* WIr2Rh (Amm2, No. 38), neutral iridium vacancy (VIr) (site 3 of 3), 32-atom cell, from the pure elements: r2SCAN+D3(BJ)-ATM defect formation enthalpy ΔHf 2.8 eV
* Sr2VPO7 (Cm, No. 8), sodium substitutional on strontium (Na_Sr), 1 in 6: optB88-vdW net spin magnetic moment per cell 1 μ_B, max. atomic spin moment ms 0.177 μ_B
* MgNiP2O7 (C2, No. 5), arsenic substitutional on oxygen (AsO) (site 1 of 4), 1 in 21: WC (remark: doubtful) calculated largest gap near EF 1.918 eV
* Y3Ru2Ni (P4/mmm), neutral Y vacancy (14-fold site), 24-atom cell, from the pure elements: PET-OMat-S (machine-learned potential) (remark: doubtful: a label or description may not fit the structure that was computed) defect formation enthalpy ΔHf 4.5 eV
* Mg3Au2Zn2 (Cmmm, No. 65), neutral antisite gold on the zinc sublattice (AuZn), 28-atom cell: rev-vdW-DF2 (remark: doubtful) density of states within about 0.4 eV of the Fermi energy 0.261 states/eV per atom
* BaSb2P (C2/m, No. 12): PET-OMAD-S (machine-learned potential) incompressibility 34 GPa
* (010) TiW3 surface (Immm, No. 71), 8.9 Å film: LDA density of states within about 0.2 eV of the Fermi energy 0.993 states/eV per atom
* Zr6NiGa2 (P-62m): r²SCAN density of states within about 0.4 eV of the Fermi energy 1.011 states/eV per atom
* Rb2MnCl5Br (I4mm, No. 107), neutral antisite chlorine on the bromine sublattice (ClBr), 36-atom cell: DD-RSH-CAM calculated energy gap between occupied and unoccupied states 2.155 eV, net spin magnetic moment per cell 12 μ_B, max. atomic spin moment ms 3.912 μ_B
* NaCaLuH6 (P-6, No. 174), neutral helium in an interstitial position (He_i), 27-atom cell, from the pure elements: PBEsol defect formation enthalpy ΔHf 0.8 eV
* Mn2Fe3Pt2Ni3 (P4mm), Au substituting for Ni (site 2 of 3), 16.7% Au: OFR2 (remark: not the ground state) density of states within about 0.4 eV of the Fermi energy 0.800 states/eV per atom, electron spin polarization in an energy window around EF -47.38 %, net spin magnetic moment per cell 37.28 μ_B, max. atomic spin moment ms 3.795 μ_B
* MgTaPt2 (P4/mmm, No. 123): PBEsol density of states within about 0.2 eV of the Fermi energy 0.367 states/eV per atom, average vF 6.459 10⁵ m/s, Voigt–Reuss–Hill shear modulus 96.05 GPa, Young's modulus (Voigt–Reuss–Hill average) 244.4 GPa, C11 344.7 GPa, C12 81.35 GPa
* CrRh2, (010) film, about 14 Å thick ({10-10} on the underlying hexagonal axes), with Ir for the outermost Rh: HSE06 density of states within about 0.2 eV of the Fermi energy 0.894 states/eV per atom
* YSI (Pmmn, No. 59): HISS calculated minimum vertical band gap 4.079 eV
* AuAlS2 (C2/c), (001) surface, 14.6 Å film: PBEsol ionization potential 5.5 eV
* (110) MgNiN surface (P4/mmm, No. 123), 13.2 Å film: r²SCAN (remark: doubtful) max. atomic spin moment ms 0.763 μ_B